Calculated properties

OH-terminated amorphous SiO2 (4.1 OH nm⁻²), reaction O-[C3H9Si]* + AlCl3 → O-AlCl2* + [C3H9Si]Cl at a full inhibitor layer of (dimethylamino)trimethylsilane (bound by SiMe3(NMe2) + H* → SiC3H9* + C2H7N; 2.8 per nm²), cell footprint 1.45 nm², gas pressure set to 10 Pa by transition-state theory on ωB97M-V//r²SCAN+rVV10 (remark: not checked against measurements; one patch of a glass that a learned potential made; the slab has a lower form; with estimated vibrations) => Arrhenius E_a of the reaction from the adsorbed state at 250 °C 1.07 eV, log10 k_fwd (k_fwd in s⁻¹, adsorbed reactant) at 250 °C 2.4, lg(k_rev/s⁻¹), T = 250 °C 6.5, log10 of the reactive uptake coefficient at 250 °C -7.1